{"formula": "(11-20)-oriented Ni2CoMo2Si4 surface", "sg": "P-3m1", "case": "t_film = 7.5 Å", "xc": "HSEsol", "D(E) averaged from about 0.2 eV below to about 0.2 eV above E_F [states/eV per atom]": 0.535}
{"formula": "ReW2S6", "sg": "Cm", "case": "sheet, 1L", "xc": "rev-vdW-DF2", "D(E) averaged from about 0.2 eV below to about 0.2 eV above E_F [states/eV per atom]": 0.518}
{"formula": "Al2Zn3Mg2", "sg": "C2/m", "xc": "r2SCAN", "D(E) averaged from about 0.2 eV below to about 0.2 eV above E_F [states/eV per atom]": 0.288}
{"formula": "(010)-oriented W2VGeSi5 surface", "sg": "Fmm2", "case": "t_film = 20.4 Å", "xc": "r2SCAN", "D(E) averaged from about 0.2 eV below to about 0.2 eV above E_F [states/eV per atom]": 0.411}
{"formula": "(100)-oriented SnPd2Ti surface", "sg": "I4/mmm", "case": "t_film = 4.3 Å", "xc": "r²SCAN+D3(BJ)-ATM", "D(E) averaged from about 0.2 eV below to about 0.2 eV above E_F [states/eV per atom]": 0.799}
{"formula": "AlGa2Ta", "case": "(100) film, ~11 Å thick ({110} of the parent tetragonal lattice)", "xc": "N12", "D(E) averaged from about 0.2 eV below to about 0.2 eV above E_F [states/eV per atom]": 0.403}
{"formula": "Zr2ZnN", "sg": "Cmcm", "case": "(100) surface, 8.1 Å film", "xc": "HISS", "D(E) averaged from about 0.2 eV below to about 0.2 eV above E_F [states/eV per atom]": 0.500}
{"formula": "(110)-oriented MoNb5 surface", "sg": "P4/mmm", "case": "t_film = 9.2 Å", "xc": "r²SCAN+SOC", "D(E) averaged from about 0.2 eV below to about 0.2 eV above E_F [states/eV per atom]": 1.096}